r²SCAN+rVV10 with PBEsol's Born charges and ε∞ gives rutile TiO2 with 1 Ti replaced by Mg and 2 O by F in a supercell of 16 formula units (lowest arrangement found, stress-free, space group C2/m, the ideal rutile cell's axes a ≤ b, single domain at 0 K and fixed strain) (remark: this method missed its lab check; functionals disagree over twofold along one direction; functionals disagree on whether it's polar; the soft mode is very sensitive to the pseudopotentials; undoped rutile TiO2 comes out much too soft) a lowest principal static permittivity of 183, a middle principal static permittivity of 244 and a highest principal static permittivity of 530.